First-principles data

| Compound | System | Method | Remark | Result |
|---|---|---|---|---|
| parallel bilayer of SnS2 on GaS midway between AbbA BcA and AbbA CaB stacking | stacking order: bottom → top, anions: uppercase, in-plane lattices: strained to match | DFT-LDA | not checked against measurements | energy difference from the AbbA BcA-stacked bilayer 17.01 meV per unit cell; interlayer separation measured between the facing planes of atoms 3.077 Å; ΔV (top vacuum − bottom vacuum) -38.4 mV |
| a parallel bilayer of CdI2-type CaCl2 on InSe midway between AbbA BcA and AbbA CaB stacking | sites lettered from the bottom, anions in capitals, strained to a common lattice | r2SCAN+rVV10 | not checked against measurements | energy difference from the AbbA BcA-stacked bilayer 14.48 meV per unit cell; interlayer separation measured between the facing planes of atoms 3.231 Å; ΔV (top vacuum − bottom vacuum) 73.7 mV |
| parallel bilayer of ZrS2 on GaSe in AbbA AbC stacking | stacking order: bottom → top, anions: uppercase, in-plane lattices: strained to match | HSE06-D3(BJ) on r2SCAN+rVV10 geometries | not checked against measurements; sensitive to the layer spacing, which this method didn't relax | energy difference from the AbbA BcA-stacked bilayer 106.96 meV per unit cell |
| a parallel bilayer of CdBr2 on InSe midway between AbbA BcA and AbbA CaB stacking | sites lettered from the bottom, anions in capitals, strained to a common lattice | rev-vdW-DF2 | not checked against measurements; sensitive to the choice of valence shells | energy difference from the AbbA BcA-stacked bilayer 15.33 meV per unit cell; interlayer separation measured between the facing planes of atoms 3.240 Å |
| parallel bilayer of CdI2-type PbCl2 on InSe in AbbA CaB stacking | stacking order: bottom → top, anions: uppercase, in-plane lattices: strained to match | r2SCAN+rVV10 | not checked against measurements | energy difference from the AbbA BcA-stacked bilayer -6.58 meV per unit cell; interlayer separation measured between the facing planes of atoms 2.965 Å; ΔV (top vacuum − bottom vacuum) 26.0 mV; interlayer shear mode frequency in the rigid-layer approximation 14.8 cm-1; rigid-layer compressional mode frequency 23.8 cm-1; bottom-to-top interlayer electron transfer Δn -0.48 ×10¹² cm⁻² |
| parallel bilayer of SnS2 on GaSe midway between AbbA BcA and AbbA CaB stacking | stacking order: bottom → top, anions: uppercase, in-plane lattices: strained to match | optB86b-vdW | not checked against measurements; sensitive to the choice of valence shells | energy difference from the AbbA BcA-stacked bilayer 19.65 meV per unit cell; interlayer separation measured between the facing planes of atoms 3.203 Å |
| parallel bilayer of HfS2 on GaS in AbbA AbC stacking | stacking order: bottom → top, anions: uppercase, in-plane lattices: strained to match | rev-vdW-DF2 | not checked against measurements; sensitive to the choice of valence shells | energy difference from the AbbA BcA-stacked bilayer 66.17 meV per unit cell; interlayer separation measured between the facing planes of atoms 3.599 Å |